Simulation summary

A sheet of VS2 (+1.5% uniaxial strain along a shortest lattice vector, other dimensions held) was studied in PBEsol, where its net magnetization equals 0.3 μ_B/atom.
tetragonal Sr2FeO3F (#129) was studied in r2SCAN, where its net magnetization equals 0.7 μ_B/atom.
Within r2SCAN, orthorhombic NdGeSi (#74) (-3% biaxial strain in the (001) plane) is found to have a net magnetization of 1.1 μ_B/atom.
Within LDA (VWN), tetragonal MnCoPt6 (#123) is found to have a net magnetization of 0.9 μ_B/atom.
La3TiAl2O9 (P4/mmm) was studied in PBEsol, where its net magnetization equals 0.0 μ_B/atom.
Within LDA, cubic VGe3 (#223) (+2.4% uniaxial strain along [111]) is found to have a net magnetization of 0.3 μ_B/atom.
triclinic Re2O4Cl5 (#1) (+1.5% biaxial strain in the (001) plane) was studied in r2SCAN+rVV10, where its net magnetization equals 0.1 μ_B/atom.
Within r2SCAN, monoclinic V2S5 (#10) (at 1.5 GPa) is found to have a net magnetization of 0.1 μ_B/atom.
orthorhombic LaCrO3 was studied in PBE0 (remark: not the ground state), where its net magnetization equals 0.6 μ_B/atom.
orthorhombic CoNiCu2 (#44) (+1.5% uniaxial strain along [001]) was studied in LDA, where its net magnetization equals 0.5 μ_B/atom.
Within PBEsol, rhombohedral Bi2RuFeO6 (#146) (+0.8% uniaxial strain along [0001]) is found to have a net magnetization of 0.4 μ_B/atom.
Within PBEsol, orthorhombic CoFe4 (#69) is found to have a net magnetization of 2.2 μ_B/atom.